Calculated properties

We ran r2SCAN on LaPd10Pt2 (space group Fmmm, no. 69) and found that its Pd–Pd nearest-neighbor distance is 2.63 Å, its Pt–Pt nearest-neighbor distance is 2.63 Å and its nearest-neighbour bond length d(La–Pd) is 3.17 Å.